optB88-vdW//rev-vdW-DF2 run on CH3Br on a C54 TiSi2(131) surface terminated by both Si and Ti atoms (indexed with a < b < c) (remark: the same calculation in rev-vdW-DF2 missed its lab check on binding energies) finished: Gibbs adsorption energy within the harmonic approximation at 200 °C and 10 Pa = 0.09 eV, Gibbs adsorption energy within the harmonic approximation at 300 °C and 10 Pa = 0.31 eV, Gibbs adsorption energy within the harmonic approximation at 400 °C and 10 Pa = 0.53 eV
optB88-vdW//rev-vdW-DF2 run on AlBr3 adsorbed on Al-terminated D023-ZrAl3(110) (remark: the same calculation in rev-vdW-DF2 missed its lab check on binding energies) finished: Gibbs adsorption energy within the harmonic approximation at 200 °C and 10 Pa = -1.04 eV, Gibbs adsorption energy within the harmonic approximation at 300 °C and 10 Pa = -0.79 eV, Gibbs adsorption energy within the harmonic approximation at 400 °C and 10 Pa = -0.54 eV
optB88-vdW//rev-vdW-DF2 run on cyclo[CH(SiH3)CHCHCHCH] on Si-terminated ZrSi2(021) (c < a < b) (remark: the same calculation in rev-vdW-DF2 missed its lab check on binding energies) finished: Gibbs adsorption energy within the harmonic approximation at 200 °C and 10 Pa = 0.04 eV, Gibbs adsorption energy within the harmonic approximation at 300 °C and 10 Pa = 0.32 eV, Gibbs adsorption energy within the harmonic approximation at 400 °C and 10 Pa = 0.60 eV
rev-vdW-DF2 run on AlH2Cl adsorbed on Al/Ru-terminated RuAl(110) (remark: this method missed its lab check on binding energies) finished: Gibbs adsorption energy within the harmonic approximation at 200 °C and 10 Pa = -2.62 eV, Gibbs adsorption energy within the harmonic approximation at 300 °C and 10 Pa = -2.38 eV, Gibbs adsorption energy within the harmonic approximation at 400 °C and 10 Pa = -2.14 eV
optB88-vdW//rev-vdW-DF2 run on AlH2(Me-amd) adsorbed on Al-terminated θ-CuAl2(001), Me-amd: N,N'-dimethylacetamidinate (remark: the same calculation in rev-vdW-DF2 missed its lab check on binding energies) finished: Gibbs adsorption energy within the harmonic approximation at 300 °C and 10 Pa = -0.18 eV, Gibbs adsorption energy within the harmonic approximation at 400 °C and 10 Pa = 0.16 eV
RPBE//rev-vdW-DF2 run on HCHO on the (100) surface of iridium (remark: the same calculation in rev-vdW-DF2 missed its lab check on binding energies) finished: Gibbs adsorption energy within the harmonic approximation at 200 °C and 10 Pa = 0.65 eV, Gibbs adsorption energy within the harmonic approximation at 300 °C and 10 Pa = 0.92 eV, Gibbs adsorption energy within the harmonic approximation at 400 °C and 10 Pa = 1.18 eV
rev-vdW-DF2 run on CH3Cl on the Hf/N-terminated (100) surface of HfN (remark: this method missed its lab check on binding energies) finished: Gibbs adsorption energy within the harmonic approximation at 200 °C and 10 Pa = 0.50 eV, Gibbs adsorption energy within the harmonic approximation at 300 °C and 10 Pa = 0.71 eV, Gibbs adsorption energy within the harmonic approximation at 400 °C and 10 Pa = 0.91 eV
RPBE//rev-vdW-DF2 run on PtI2 on the (111) surface of platinum (remark: the same calculation in rev-vdW-DF2 missed its lab check on binding energies) finished: Gibbs adsorption energy within the harmonic approximation at 200 °C and 10 Pa = -1.35 eV, Gibbs adsorption energy within the harmonic approximation at 300 °C and 10 Pa = -1.07 eV, Gibbs adsorption energy within the harmonic approximation at 400 °C and 10 Pa = -0.80 eV
optB88-vdW//rev-vdW-DF2 run on SiF3N(CH3)2 adsorbed on Si/Ti-terminated Ti5Si3(0001) (remark: the same calculation in rev-vdW-DF2 missed its lab check on binding energies; the program warned about an electronic state) finished: Gibbs adsorption energy within the harmonic approximation at 200 °C and 10 Pa = -0.65 eV, Gibbs adsorption energy within the harmonic approximation at 300 °C and 10 Pa = -0.35 eV, Gibbs adsorption energy within the harmonic approximation at 400 °C and 10 Pa = -0.06 eV
r²SCAN+rVV10//rev-vdW-DF2 run on Al(CH3CH(CH2)CH3)3 adsorbed on the Al-terminated NiAl(100) surface (remark: the same calculation in rev-vdW-DF2 missed its lab check on binding energies; some starts fell apart, so it may be short-lived) finished: Gibbs adsorption energy within the harmonic approximation at 200 °C and 10 Pa = -0.46 eV, Gibbs adsorption energy within the harmonic approximation at 300 °C and 10 Pa = -0.15 eV, Gibbs adsorption energy within the harmonic approximation at 400 °C and 10 Pa = 0.15 eV
r²SCAN+rVV10//rev-vdW-DF2 run on atomic I adsorbate/CoSi2(110) (mixed Co/Si termination) (remark: the same calculation in rev-vdW-DF2 missed its lab check on binding energies) finished: Gibbs adsorption energy within the harmonic approximation at 200 °C and 10 Pa = -1.81 eV, Gibbs adsorption energy within the harmonic approximation at 300 °C and 10 Pa = -1.61 eV, Gibbs adsorption energy within the harmonic approximation at 400 °C and 10 Pa = -1.41 eV
optB88-vdW//rev-vdW-DF2 run on BH3 adsorbed on Rh(100) (remark: the same calculation in rev-vdW-DF2 missed its lab check on binding energies) finished: Gibbs adsorption energy within the harmonic approximation at 200 °C and 10 Pa = -1.51 eV, Gibbs adsorption energy within the harmonic approximation at 300 °C and 10 Pa = -1.27 eV, Gibbs adsorption energy within the harmonic approximation at 400 °C and 10 Pa = -1.03 eV